DFT results

β-Ga2O3 (C2/m), Cl on O's site, threefold (two octahedral Ga neighbors) O site, charge +1, no free-carrier scattering, 1e20 defects/cm³
functional: HSE06 (partly with r2SCAN force constants) + T-matrix and Boltzmann transport
remark: the same calculation in r2SCAN missed its lab check on dopants that give free carriers; the defect's scattering is probably a little low; the longest shear waves are probably too slow
mean phonon-defect scattering rate at 1 THz (force-constant perturbation only): 0.16 ns⁻¹

C (Fd3̄m), substitutional Ga atom, defect charge -1, concentration 1e20 cm⁻³, carrier-phonon scattering not included
functional: PBEsol (partly with r2SCAN force constants) + T-matrix and Boltzmann transport
remark: the same calculation in r2SCAN missed its lab check on dopants that give free carriers
mean phonon-defect scattering rate at 4 THz (force-constant perturbation only): 0.10 ns⁻¹
mean phonon-defect scattering rate at 6 THz (force-constant perturbation only): 0.53 ns⁻¹
mean phonon-defect scattering rate at 8 THz (force-constant perturbation only): 1.9 ns⁻¹
mean phonon-defect scattering rate at 12 THz (force-constant perturbation only): 16 ns⁻¹
mean phonon-defect scattering rate at 16 THz (force-constant perturbation only): 120 ns⁻¹
mean phonon-defect scattering rate at 24 THz (force-constant perturbation only): 71 ns⁻¹

3C-SiC (F4̄3m), Pt-on-C substitution, neutral, defect concentration 1 × 10²⁰ cm⁻³
functional: HSE06 (partly with r2SCAN force constants) + T-matrix and Boltzmann transport
remark: the same calculation in r2SCAN missed its lab check; from a small supercell, whose images affect the defect strongly
mean phonon-defect scattering rate at 2 THz (force-constant perturbation only): 0.14 ns⁻¹
mean phonon-defect scattering rate at 3 THz (force-constant perturbation only): 0.87 ns⁻¹
mean phonon-defect scattering rate at 4 THz (force-constant perturbation only): 3.7 ns⁻¹
mean phonon-defect scattering rate at 6 THz (force-constant perturbation only): 53 ns⁻¹
mean phonon-defect scattering rate at 8 THz (force-constant perturbation only): 160 ns⁻¹
mean phonon-defect scattering rate at 12 THz (force-constant perturbation only): 99 ns⁻¹